First-principles data

tetragonal SrCaZr2O6 (No. 121) was studied in PBEsol, where its cell volume per atom equals 13.3 Å³ per atom. Within LDA, ZrTi2Fe2Cu (I4mm) is found to have a cell volume per atom of 13.5 Å³ per atom. tetragonal MnFe3 (No. 123) was studied in PBEsol, where its cell volume per atom equals 10.8 Å³ per atom. GaAl4As3Sb2 (I-4m2) was studied in PBEsol, where its cell volume per atom equals 25.2 Å³ per atom. Within EAM (force field), monoclinic Co4PdPt3 (No. 8) is found to have a cell volume per atom of 12.7 Å³ per atom. tetragonal Na2CdSnSe4 (No. 121) was studied in PBEsol, where its cell volume per atom equals 24.6 Å³ per atom. Within PBEsol, monoclinic TbInS2 (No. 12) is found to have a cell volume per atom of 24.5 Å³ per atom. Within HSE06, La3LuCr4C2Si4 (Amm2) is found to have a cell volume per atom of 17.6 Å³ per atom. tetragonal TiNbMoAl (No. 99) was studied in r2SCAN+D3(BJ)-ATM+SOC, where its cell volume per atom equals 16.2 Å³ per atom. Within HSE06, rock-salt MgSe is found to have a cell volume per atom of 20.3 Å³ per atom. Within MS0, hexagonal Zr3PdPtNiAl3 (No. 174) is found to have a cell volume per atom of 17.0 Å³ per atom. Within PBEsol, monoclinic Ga4Al2AsSb5 (No. 5) is found to have a cell volume per atom of 27.6 Å³ per atom.